Formula; Space group; Theory; Result
S3SbSc6Se2; C2/m, monoclinic; r²SCAN; resistivity–mean free path product along the worst axis 35.4 ×10⁻¹⁶ Ω m²
CuRhZr4; Cmmm, orthorhombic; r²SCAN; resistivity–mean free path product along the worst axis 22.0 ×10⁻¹⁶ Ω m²
LaPd6Zn; P4/mmm, tetragonal; r²SCAN; resistivity–mean free path product along the worst axis 16.7 ×10⁻¹⁶ Ω m²
La7Y2; P-62m, hexagonal; r²SCAN; "resistivity–mean free path product along the worst axis 42.7 ×10⁻¹⁶ Ω m²; spin polarization P of the electric current 13 %"
Cu3Ge4La2Zn; P-4m2, tetragonal; r²SCAN; resistivity–mean free path product along the worst axis 28.0 ×10⁻¹⁶ Ω m²
Rh6Zn5Al; Cmmm; r²SCAN; resistivity–mean free path product along the worst axis 9.81 ×10⁻¹⁶ Ω m²
CoRh2Ti3; P4/mmm, tetragonal; r²SCAN; resistivity–mean free path product along the worst axis 25.3 ×10⁻¹⁶ Ω m²
Y6GeTe3S2; C2/m; r2SCAN+rVV10; resistivity–mean free path product along the worst axis 45.6 ×10⁻¹⁶ Ω m²
AlGaMn2Ni4; P4/mmm, tetragonal; r²SCAN; "resistivity–mean free path product along the worst axis 12.9 ×10⁻¹⁶ Ω m²; spin polarization P of the electric current 58 %"
CoSe2Zr6; P-62m, hexagonal; r²SCAN; resistivity–mean free path product along the worst axis 54.6 ×10⁻¹⁶ Ω m²
Mg4PdIn2; Cmmm; r²SCAN; resistivity–mean free path product along the worst axis 20.2 ×10⁻¹⁶ Ω m²
Y3Ga12Al; P4/mmm; r²SCAN; resistivity–mean free path product along the worst axis 19.4 ×10⁻¹⁶ Ω m²
AuCaGe2; Cmcm, orthorhombic; r²SCAN; resistivity–mean free path product along the worst axis 82.7 ×10⁻¹⁶ Ω m²
Rh3Pt4; Immm; r²SCAN; "resistivity–mean free path product along the worst axis 5.44 ×10⁻¹⁶ Ω m²; spin polarization P of the electric current -8 %"
HgSe4Y5; I4/m, tetragonal; r2SCAN+rVV10; resistivity–mean free path product along the worst axis 38.1 ×10⁻¹⁶ Ω m²
TbAg2Si2; I4/mmm; r²SCAN; resistivity–mean free path product along the worst axis 21.8 ×10⁻¹⁶ Ω m²
Ca2Ga3PtZn4; P-4m2, tetragonal; r²SCAN; resistivity–mean free path product along the worst axis 23.3 ×10⁻¹⁶ Ω m²
C4Nb3Zr; R-3m, rhombohedral; r²SCAN; resistivity–mean free path product along the worst axis 11.7 ×10⁻¹⁶ Ω m²
Fe2ScTa; P4/mmm, tetragonal; r²SCAN; resistivity–mean free path product along the worst axis 41.1 ×10⁻¹⁶ Ω m²
VPd14Sn; P4/mmm; r²SCAN; "resistivity–mean free path product along the worst axis 14.1 ×10⁻¹⁶ Ω m²; spin polarization P of the electric current -12 %"
Bi2PdSr; Cmcm, orthorhombic; r2SCAN+rVV10; resistivity–mean free path product along the worst axis 52.6 ×10⁻¹⁶ Ω m²
Ti2Ni2RhPtAl2; P-4m2; r²SCAN; resistivity–mean free path product along the worst axis 134 ×10⁻¹⁶ Ω m²
Al2La3Zn3; Cmcm, orthorhombic; r²SCAN; resistivity–mean free path product along the worst axis 31.5 ×10⁻¹⁶ Ω m²
CuGe4Pd3Sr2; P-4m2, tetragonal; r²SCAN; resistivity–mean free path product along the worst axis 18.0 ×10⁻¹⁶ Ω m²